Calculated properties

SiO2 on Si0.75Ge0.25(110) strained to the silicon lattice, Si dangling bond (backed by three Si, a centre of the Pb family) near the interface, 1.0 Å into the Si0.75Ge0.25 from interface 1; TASK (remark: one site in one model; shallow levels aren't counted); energetically favoured charge state with EF at the top of the Si0.75Ge0.25 valence band: 0.00 e; stable defect charge state at EF = EC of Si0.75Ge0.25: -1 e